Simulation summary

V8Cr [I4/mmm], (101) surface, 11.1 Å film by PBEsol -> work function 3.89 eV